Task: estimate the transition-state theory on r²SCAN+rVV10 result for the reaction MoCl4* + H2 → MoHCl3* + HCl on amorphous Si3N4 with 4.3 NH2 and 4.3 NH per nm², carrying the product of N-H* + MoCl5 → N-MoCl4* + HCl (1.16 nm² cell, gas at 10 Pa) (remark: not checked against measurements; its edge-sharing tetrahedra may be unusually reactive; one patch of a glass that a learned potential made; the adsorbed by-product has given its proton to another atom; the precursor's own reaction is doubtful; the slab has a lower form).
Answer: log10(k_rev/s⁻¹) at 250 °C 9.5, Ea for desorption of the gaseous product (Arrhenius, 250 °C) 0.27 eV, log10 A (s⁻¹) for desorption of the gaseous product at 250 °C 15.5 and log10 of the desorption rate constant of the gaseous product in s⁻¹ at 250 °C 12.9

Task: estimate the LDA on r²SCAN+rVV10 geometries result for w-AlN with a 180° domain wall on (11-20) (armchair-type inversion domain boundary, (0001) biaxial strain -4%) (remark: not checked against measurements).
Answer: γDW 377 mJ/m² and domain-wall motion barrier per unit wall area 453.9 mJ/m²

Q: What does DFT-PBEsol give for interfacial Ag in the Cu(111)/N-TiN(111) coincidence interface (N-terminated TiN) (1 solute per 0.66 nm², 4:3 surface unit cell match, twist angle 30°, TiN strain -2.4% and -2.4%) (remark: not checked against measurements; an idealized interface, with no sites tried inside the TiN)?
A: The ΔE_seg for the most stable segregation site, bulk Cu substitutional reference (negative = attractive) is -0.05 eV.

Task: estimate the transition-state theory on r²SCAN+rVV10 result for the reaction [C5H7O2]* + TiCl4 → Cl* + [C5H7O2]TiCl3* at a full inhibitor layer of acetylacetone (enol) (bound by Hacac → C5H7O2* + ½ H2; 3.4 per nm²) on bare TiN(100) (1.78 nm² cell, gas at 10 Pa) (remark: not checked against measurements; from a constrained structure, not a true saddle; the adsorbed precursor is ionized, so this holds only at about one per cell; the top may be a constrained point on the way into the layer; with estimated vibrations).
Answer: Arrhenius activation energy at 250 °C, relative to the adsorbed state 1.61 eV, log10(A / s⁻¹) for the reaction from the adsorbed state at 250 °C 11.5, log10 of the forward rate constant from the adsorbed state (s⁻¹) at 250 °C -4.0 and log10(r_fwd / s⁻¹) per site at 250 °C, reverse reaction neglected -7.3

Q: What does ωB97M-V without VV10//ωB97X-D3(BJ) give for gaseous SnMe2(tBu) (name: (tert-butyl)dimethyltin) (remark: not checked against measurements)?
A: The average static electronic dipole polarizability is 18.6 Å3.

Q: What does optB88-vdW//r²SCAN+rVV10 give for the reaction triazole → C2H3N3* (with its ring open; triazole = 1,2,4-triazole) on Mo(110) (clean surface) (surface cell area 1.12 nm²) (remark: r2SCAN+rVV10 missed its lab check on barriers)?
A: The ETS − EIS, with the adsorbed state as initial state (IS) is 0.28 eV and the transition-state level, with the zero of energy at the separated reactants is -1.76 eV.

Task: estimate the r²SCAN+rVV10 result for a Se atom (bonded to 2 H, and to Ni of the surface) of intact adsorbed H2Se on clean (110)-oriented NiAl surface (at a coverage of 1.08/nm²) (remark: at best metastable, as a reacted form is lower).
Answer: r(Se-H) 1.48 Å, adsorbate–substrate bond distance d(Se–Ni) 2.41 Å and Δz above the uppermost heavy atom of the adsorbate-free surface 2.4 Å

Q: What does r²SCAN+rVV10 give for rutile TiO2 with 2 Ga for Ti and 1 O vacancy in 8 formula units (lowest arrangement found, (110) film at 0% biaxial strain, space group Cm) (remark: not checked against measurements; for one orientation of the dopants)?
A: The effective co-ordination number of titanium is 5.6, the max. Ti displacement from ideal site is 0.30 Å and the max. O displacement from ideal site is 0.24 Å.

Task: estimate the RPBE//rev-vdW-DF2 result for Si3H8(a) + I(a) → SiH3SiH2SiH2(a) + HI(a) on Mo3Si(110) (Si-terminated) (remark: not checked against measurements; an adsorbate has partly split).
Answer: reaction energy for separately adsorbed reactants and products 0.84 eV

Task: estimate the optB88-vdW//rev-vdW-DF2 result for the fragmentation of surface-bound SiIN(C(CH3)(NCH(CH3)2))(CH(CH3)2) into surface-bound SiN(C(CH3)(NCH(CH3)2))(CH(CH3)2) and one I adatom on silicon-terminated NiSi2(111) (remark: not checked against measurements).
Answer: reaction energy for separately adsorbed reactants and products -0.20 eV

Task: estimate the PBE0-D3(BJ)//ωB97X-D3(BJ) result for gaseous TeOF (name: fluorooxotellurium) (remark: not checked against measurements).
Answer: vertical ionisation energy (VIE) 9.59 eV, adiabatic IE 9.52 eV, vertical EA 1.69 eV and vertical electron detachment energy of the anion 1.97 eV

Task: estimate the PBE0-D3(BJ)//ωB97X-D3(BJ) result for the loss of F⁻ from TaF2 on gas-phase electron attachment to leave neutral TaF (remark: not checked against measurements; a ground state's spin is unsure).
Answer: thermochemical threshold Eth(0 K) 3.43 eV